Within GGA-PBEsol, a thin film exposing the (110) face of ordered AlP₀.₅As₀.₅ (about 8 Å thick) is found to have an ionization potential (IP) of 5.59 eV.
The (11-20) surface of Rb2K2CdP2 [R-3m] (14.5 Å film) was studied in GGA-PBEsol, where its ionization potential (IP) equals 2.74 eV.
A (010) film of BeZnS2 (about 7 Å thick ({110} on the underlying cubic axes), with Se for the outermost S) was studied in HSEsol, where its ionization potential (IP) equals 6.66 eV.
Within GGA-PBEsol, the (010) surface of AuSnSbTe3 [P21/m] (6.4 Å film) is found to have an ionization potential (IP) of 4.82 eV.
Within r2SCAN meta-GGA, ordered GaAs₀.₅Sb₀.₅ (100) [P2₁] (7.6 Å film) is found to have an ionization potential (IP) of 4.45 eV.
A sheet of PdSe6I2 [P-1] (3 layers) was studied in EV93, where its ionization potential (IP) equals 5.25 eV.
Within MS0, RbNbCl₆ (11-20) [R-3] (14.1 Å film) is found to have an ionization potential (IP) of 7.82 eV.
Within GGA-PBEsol, Ba₃MgGe₂ (010) [Ibam] (7.7 Å film) is found to have an ionization potential (IP) of 0.83 eV.
The (110) surface of Sn4SeTe3 [P2/c] (11.1 Å film) was studied in r2SCAN meta-GGA, where its ionization potential (IP) equals 4.16 eV.
pseudobrookite-type Sc₂TiO₅ (001) (10.0 Å film) was studied in r2SCAN+D3(BJ), where its ionization potential (IP) equals 7.67 eV.
Within r2SCAN+D3(BJ)-ATM, a sheet of YZnPS is found to have an ionization potential (IP) of 6.48 eV.
scandium niobate (110) [C2/m] (7.4 Å film) was studied in r2SCAN+rVV10, where its ionization potential (IP) equals 7.31 eV.
4H-silicon carbide (10-10) (5.3 Å film, hydrogen-capped) was studied in HSE06 hybrid DFT, where its ionization potential (IP) equals 5.73 eV.
Within r2SCAN meta-GGA, Rb₃Na₂AuSb₂ (11-20) [R-3m] (11.5 Å film) is found to have an ionization potential (IP) of 2.70 eV.
Within HSE06+D3, a 2D slab of SbS₂ [C2/m] (2 layers) is found to have an ionization potential (IP) of 5.19 eV.
The (10-10) surface of YAgSe2 [P-3m1] (13.9 Å film) was studied in HISS, where its ionization potential (IP) equals 6.07 eV.